Calculated properties

- eta-Ti₄Ni₂O: revPBE+D3 spin moment per Ni atom 0.07 μB